PBEsol+DMFT gives trigonal V2Mo2STe7 (P3m1) ([0001] axis strained uniaxially by +1%) a max. long-lived d moment (PM state) of 0.742 Bohr magnetons, a largest instantaneous d-shell moment m_inst of 2.003 Bohr magnetons and a quasiparticle mass enhancement 1/Z of 1.643. PBEsol+DMFT gives CrCu3 (I4/mmm) (remark: not the ground state) a max. long-lived d moment (PM state) of 4.082 Bohr magnetons and a largest instantaneous d-shell moment m_inst of 4.202 Bohr magnetons. PBEsol+DMFT gives CrB-type manganese monoboride ((001) in-plane biaxial strain of +2%) a max. long-lived d moment (PM state) of 1.157 Bohr magnetons, a largest instantaneous d-shell moment m_inst of 2.201 Bohr magnetons and a quasiparticle mass enhancement 1/Z of 2.768. PBEsol+DMFT predicts that LaCuS3 (R-3c) has a max. long-lived d moment (PM state) of 0.010 Bohr magnetons, a largest instantaneous d-shell moment m_inst of 0.378 Bohr magnetons and a quasiparticle mass enhancement 1/Z of 1.001.